DFT results

low-density amorphous InGaZnO4 (5.53 g/cm³), O atom (bonded to 3 In and 1 Ga; 3.15 Å from the defect) at interstitial H (charge +1; as a hydroxyl; nearest metals In at 2.7 Å, In at 2.7 Å, Ga at 2.9 Å, In at 3.6 Å and Ga at 4.0 Å) by LAK on r2SCAN geometries (remark: such values missed their lab check; a learned potential made the glass) => ¹⁷O quadrupolar coupling constant C_Q 2.64 MHz
diamond cubic silicon (Fd-3m, No. 227), Au_Si-N_Si associate, charge +1, spin 1/2, about C1 symmetry, nucleus: Si with 4 Si at 2.32 to 2.36 Å, 6.09 Å from the atom with the most spin by HSE06 hybrid DFT (remark: the isotropic part lacks core polarization) => isotropic part of the ²⁹Si hyperfine tensor -10.7 MHz, ²⁹Si dipolar hyperfine coupling T (A∥ = a_iso + 2T) -4.85 MHz
substrate-free ZrO2 film 6 cation layers thick, cut parallel to the (100) plane of the antipolar Pbca crystal, indexed on a 10.1 × 5.3 × 5.1 Å cell, with 2 NH3 taken up on each face per 27 Å² cell by r2SCAN+rVV10 (remark: not checked against measurements; sensitive to the arrangement of H) => absolute vacuum-level difference between the two surfaces 0.00 eV, ΔIP vs. bare film (bulk VBM reference, mean of both surfaces) -3.12 eV
monoclinic hafnium oxide, Nb_Hf-H_i associate, charge 0, C1 symmetry, local vibrational mode: the 2nd highest of 3 by RPBE at r2SCAN's lattice => ω_harm 1206 1/cm
a 6-atom Ru cluster on hydroxylated α-Al2O3(0001), with 15.3 bridging OH per nm², lowest form found, unreacted with the surface by HSE06+D3(BJ)//r2SCAN+rVV10 (remark: the same calculation in r2SCAN+rVV10 missed its lab check; the program warned about an electronic state) => cluster binding energy per atom with respect to atoms in vacuum (> 0 if bound) 3.04 eV, fragmentation energy into adsorbed clusters of 4 and 2 atoms 4.14 eV
O in place of one Ti atom 2.2 Å below the TiN(100) surface, O relaxes off the site by RPBE on rescaled rev-vdW-DF2 geometries (remark: the same calculation in rev-vdW-DF2 missed its lab check on pure metals; run without spin, though it may be magnetic) => E_f(O_Ti) referenced to H2O(g) − H2(g) and solid Ti 5.17 eV
amorphous In-Ga-Zn-O (In:Ga:Zn = 5:1:6), O atom (bonded to 1 In, 1 Ga and 2 Zn; 3.18 Å from the defect) at interstitial H (charge -1; as H on metal; nearest metals Zn at 1.7 Å, Zn at 1.7 Å, Zn at 1.8 Å, In at 2.9 Å and Zn at 3.3 Å) by HSE06 on r2SCAN geometries (remark: such values missed their lab check; a learned potential made the glass; usually not the lowest form at this charge; includes a lasting rearrangement of the glass) => ¹⁷O quadrupolar coupling constant C_Q -2.08 MHz
IrH(PF3)4/Ir(111) by r2SCAN+rVV10//rev-vdW-DF2 (remark: the same calculation in rev-vdW-DF2 missed its lab check on binding energies; some starts fell apart, so it may be short-lived) => harmonic ΔG_ads at 200 °C, 10 Pa 0.43 eV, harmonic ΔG_ads at 300 °C, 10 Pa 0.71 eV, harmonic ΔG_ads at 400 °C, 10 Pa 0.98 eV
beta-Si3N4 (P63/m), interstitial Ti, charge 0, spin 1, about Ci symmetry, nucleus: Si with 4 N at 1.72 to 1.76 Å, 2.8 Å from the atom with the most spin, mean of 2 alike by HSE06 hybrid DFT (remark: this charge is never the stable one; the isotropic part lacks core polarization) => isotropic part of the ²⁹Si hyperfine tensor 3.95 MHz, ²⁹Si dipolar hyperfine coupling T (A∥ = a_iso + 2T) -1.10 MHz
bare Cu(111), reaction MoO2Cl2 → MoO2Cl* + Cl* at a full inhibitor layer of ethanol (bound by EtOH → C2H5O* + ½ H2; 4.7 per nm²), 1.48 nm² cell by optB88-vdW//r2SCAN+rVV10 (remark: not checked against measurements) => transition-state level, with the zero of energy at the separated reactants -1.62 eV, activation energy Ea referenced to the adsorbed state -0.04 eV, increase in TS energy caused by the inhibitor, relative to the uninhibited surface, each at its best site -0.81 eV, reaction energy to the adsorbed products, relative to the separated reactants -1.76 eV
scandium-doped GaN, hexagonal BN-like polymorph with planarity enforced, 33.3% cation-site doping, clamped to the wurtzite phase's (0001) plane at +1% biaxial strain, one quasi-random Ga32Sc16N48 cell by DFT (PBEsol) (remark: not checked against measurements) => a-axis lattice parameter 3.332 angstrom, c 4.749 angstrom
OH-terminated amorphous SiO2 (4.1 OH nm⁻²), reaction [C5H13O2Si]* + Ru(chd)(CO)3 → [C5H13O2Si]Ru(chd)(CO)2* + CO (Ru(chd)(CO)3 = tricarbonyl(1,3-cyclohexadiene)ruthenium) at a full inhibitor layer of trimethoxy(propyl)silane (bound by Si(nPr)(OMe)3 + H* → SiC5H13O2* + CH4O; 2.8 per nm²), 1.45 nm² cell by rev-vdW-DF2//r2SCAN+rVV10 (remark: not checked against measurements; an unconfirmed saddle; one patch of a glass that a learned potential made; the slab has a lower form) => transition-state level, with the zero of energy at the separated reactants 1.51 eV, activation energy Ea referenced to the adsorbed state 2.04 eV
interstitial oxygen impurity just beneath the (111) face of rhodium, 1.8 O atoms/nm², most stable site up to 2.15 Å deep by r2SCAN+rVV10 on rescaled rev-vdW-DF2 geometries (remark: the same calculation in rev-vdW-DF2 missed its lab check on pure metals; the slab may have a lower magnetic state) => absorption energy (O referenced to gas-phase H2O − H2, negative = exothermic) 2.98 eV, energy referenced to oxygen adsorbed on the surface 2.85 eV
the aqueous cleavage of the Si-C bond of SiF3-CH3 (a cluster model of a low-k organosilicate) by F⁻, 3 further explicit waters, etchant at 1 mol/L, associative path by LC-ωPBE-D3(BJ)/SMD//B3LYP-D4 (remark: this method missed its lab check) => ΔG‡ at 25 °C (maximum rise in G from the reactants or any prior on- or off-path minimum) 128.9 kJ/mol, lg(k/s⁻¹) per bond from Eyring theory at 25 °C and c(etchant) = 1 mol/L -9.8
[MoF(OH)2(H2O)3] in aqueous solution, octahedral, quartet by ωB97M-V/SMD//B3LYP-D4 with no outer waters => q_IAO(Mo) 1.46 e, intrinsic atomic orbital (IAO) partial charge of the F ligand -0.69 e, average IAO charge per water ligand 0.15 e, average net charge per OH⁻ ligand from IAO population analysis -0.61 e, intrinsic atomic orbital (IAO) charge of the most positive hydrogen 0.438 e, atomic spin population of molybdenum 2.79
F-covered hcp Ru(10-10), coverage of one F atom per surface cell, cut with its top layer 0.78 Å above the next, 92 Å² surface cell by r2SCAN meta-GGA (remark: not checked against measurements) => share of surface-reflected electrons that conserve k∥ 0.80, share of reflected electrons that change band 0.53